Formula & Symmetry & Case & Method & Remark & Result \\
\hline
AlAs (aluminium arsenide) & - & $\mathrm{S_{As}}$ defect, ground-state configuration in each charge state & DD-r²SCAN & not checked against measurements & diagonal component of the isotropic elastic dipole tensor, P$_{11}$ = P$_{22}$ = P$_{33}$ (charge state +1, E$_F$ at VBM, positive for lattice expansion) -2.7 eV \\
cubic boron monoarsenide & - & $\mathrm{Ti_{i}}$ defect, most stable configuration on the diffusion path & GGA-PBEsol & not checked against measurements & diagonal component of the isotropic elastic dipole tensor, P$_{11}$ = P$_{22}$ = P$_{33}$ (charge state +1, E$_F$ at VBM, positive for lattice expansion) 14.3 eV \\
zincblende zinc monosulfide & F-43m, cubic & $\mathrm{Cr_{i}}$ defect, most stable configuration on the diffusion path & HSE06 & not checked against measurements & diagonal component of the isotropic elastic dipole tensor, P$_{11}$ = P$_{22}$ = P$_{33}$ (charge state +1, E$_F$ at VBM, positive for lattice expansion) 7.9 eV \\
α-calcium difluoride & - & $\mathrm{Ga_{i}}$ defect, most stable configuration on the diffusion path & GGA-PBEsol & a rival form or path lies close; not checked against measurements & diagonal component of the isotropic elastic dipole tensor, P$_{11}$ = P$_{22}$ = P$_{33}$ (charge state +1, E$_F$ at VBM, positive for lattice expansion) 11.0 eV \\
ZnSe (zinc monoselenide) & - & $\mathrm{Mn_{Zn}}$ defect, ground-state configuration in each charge state & HSE06 & not checked against measurements & principal value of the isotropic elastic dipole tensor, P, for q = 0 (positive = expansive) 2.1 eV \\
zinc-blende GaAs & F-43m & Bi on Ga's site, in its lowest form at each charge & DD-r²SCAN & - & diagonal component of the isotropic elastic dipole tensor, P$_{11}$ = P$_{22}$ = P$_{33}$ (charge state +1, E$_F$ at VBM, positive for lattice expansion) 10.3 eV \\
InP (indium monophosphide) & - & $\mathrm{W_{In}}$ defect, ground-state configuration in each charge state & r²SCAN & - & principal value of the isotropic elastic dipole tensor, P, for q = 0 (positive = expansive) -4.2 eV \\
ZnTe & F-43m & Ge on Zn's site, in its lowest form at each charge & DD-r²SCAN & not checked against measurements & diagonal component of the isotropic elastic dipole tensor, P$_{11}$ = P$_{22}$ = P$_{33}$ (charge state +2, E$_F$ at VBM, positive for lattice expansion) 4.7 eV \\
rock-salt TaC & Fm-3m & Co on Ta's site & r²SCAN & not checked against measurements & one third of the trace of the isotropic elastic dipole tensor, Tr(P)/3 (positive if the defect expands the lattice) -3.9 eV \\
GaSb (gallium(III) antimonide) & - & $\mathrm{Sb_{Ga}}$ defect, ground-state configuration in each charge state & HSE06 & not checked against measurements & diagonal component of the isotropic elastic dipole tensor, P$_{11}$ = P$_{22}$ = P$_{33}$ (charge state +2, E$_F$ at VBM, positive for lattice expansion) 6.8 eV \\